Ni5ZnP (space group No. 123), tellurium substitutional on phosphorus, site fraction 1/4 by PBEsol => substitution energy 2.72 eV
Y6PdIn2 (space group No. 189), zirconium substitutional on yttrium (14-fold site), site fraction 1/18 by PET-MAD-S 1.6 (machine-learned potential) => substitution energy 0.48 eV
SnGe6 (space group No. 2), silicon substitutional on tin, site fraction 1/4 by SG4 (remark: doubtful: it includes the strain energy of another functional's geometry) => substitution energy -0.07 eV
HfZr2TaSe8 (space group No. 12), chlorine substitutional on selenium (site 4 of 4), site fraction 1/16 by r2SCAN+D3(BJ) => substitution energy -0.65 eV
In3Ga3PAs5 (space group Cm), Si substituting for Ga (site 2 of 3), 1 in 9 by LDA (remark: doubtful: it includes the strain energy of another functional's geometry) => substitution energy 0.95 eV
magnesium acetylide (MgC2) (space group No. 136), germanium substitutional on magnesium, site fraction 1/16 by r2SCAN => substitution energy 4.61 eV
MgHgSn2P4 (space group No. 82), arsenic substitutional on phosphorus, site fraction 1/16 by HSE06 => substitution energy -0.02 eV
ThSi2-type yttrium disilicide, niobium substitutional on silicon, site fraction 1/20 by r2SCAN => substitution energy 0.72 eV
Hf5Ta2C7 (space group No. 12), nitrogen substitutional on carbon (site 4 of 4), site fraction 1/21 by BEEF-vdW (remark: doubtful: it includes the strain energy of another functional's geometry) => substitution energy -1.65 eV
Zr3TaS8 (space group R-3m), Bi substituting for Ta, 1 in 4 by PET-MAD-S 1.6 (machine-learned potential) (remark: doubtful: it includes the strain energy of another functional's geometry) => substitution energy 2.21 eV
Zr5Ga2Sb (space group No. 69), tin substitutional on antimony, site fraction 1/4 by r2SCAN+SOC => substitution energy 0.75 eV
palladium silicide (Pd2Si) (space group No. 157), antimony substitutional on silicon (site 2 of 2), site fraction 1/9 by PBEsol => substitution energy 0.85 eV
TiTaGe (space group P31m), Nb substituting for Ti, 1 in 9 by BEEF-vdW => substitution energy 0.77 eV
titanium disulfide (TiS2) (space group No. 141), ruthenium substitutional on titanium, site fraction 1/8 by vdW-DF2 => substitution energy 3.51 eV
brownmillerite-type Sr2In2O5, aluminum substitutional on indium (6-fold site), site fraction 1/8 by r2SCAN => substitution energy -3.35 eV
lithium niobate-type zinc metagermanate, silicon substitutional on zinc, site fraction 1/8 by HSE06 (remark: doubtful: it includes the strain energy of another functional's geometry) => substitution energy -0.19 eV
ZnGa3Al12 (space group P4/mmm), In substituting for Al (site 3 of 5), 1 in 24 by r2SCAN => substitution energy 0.72 eV
ordered InP0.625As0.375 (space group No. 8), lead substitutional on indium (site 5 of 6), site fraction 1/16 by PBEsol+D3(BJ) (remark: doubtful: it includes the strain energy of another functional's geometry) => substitution energy 1.36 eV
K2PbSeTe (space group No. 2), germanium substitutional on lead, site fraction 1/6 by r2SCAN => substitution energy 0.57 eV
Sr2MgAu3Al4 (space group No. 21), thallium substitutional on aluminum (site 1 of 3), site fraction 1/12 by r2SCAN-L (remark: doubtful: it includes the strain energy of another functional's geometry) => substitution energy 0.95 eV
Ba3Mg2Zn (space group No. 123), gallium substitutional on zinc, site fraction 1/4 by HSE06 => substitution energy -0.43 eV
beta-aluminum titanate (space group No. 63), copper substitutional on aluminum, site fraction 1/12 by HSE06 => substitution energy 7.89 eV
MoSeTe (space group No. 44), bismuth substitutional on selenium (site 2 of 2), site fraction 1/8 by r2SCAN (remark: doubtful: it includes the strain energy of another functional's geometry) => substitution energy 2.16 eV
NpCo2Si2 (space group I4/mmm), As substituting for Si, 1 in 10 by MACE-MPA-0 (machine-learned potential) (remark: not the ground state) => substitution energy -0.10 eV
InGa4BP6 (space group No. 156), tin substitutional on phosphorus (site 5 of 6), site fraction 1/24 by HSE06 (remark: doubtful: it includes the strain energy of another functional's geometry) => substitution energy 2.71 eV
L12 TaIr3, bismuth substitutional on tantalum, site fraction 1/8 by LDA (remark: doubtful: it includes the strain energy of another functional's geometry) => substitution energy 4.44 eV
Ba3ScPb2O9 (space group P-3m1), Sb substituting for Pb, 1 in 4 by PET-OMAD-S (machine-learned potential) => substitution energy -4.31 eV
La2Pd4Ga3Si (space group No. 21), mercury substitutional on gallium (4-fold site), site fraction 1/9 by PET-OMAD-S (machine-learned potential) => substitution energy 0.58 eV
Na6CdGe2 (space group No. 12), indium substitutional on cadmium, site fraction 1/4 by PBEsol => substitution energy 0.17 eV
PdCu6 (space group No. 166), silver substitutional on copper (site 3 of 3), site fraction 1/24 by r2SCAN+SOC (remark: doubtful: it includes the strain energy of another functional's geometry) => substitution energy 0.28 eV
NiBi2 (space group Pa-3), Pb substituting for Bi, 1 in 16 by HSE06 (remark: doubtful: it includes the strain energy of another functional's geometry) => substitution energy 0.29 eV
Ti3Mo3PtAl (space group No. 146), cadmium substitutional on aluminum, site fraction 1/4 by PBEsol => substitution energy 1.45 eV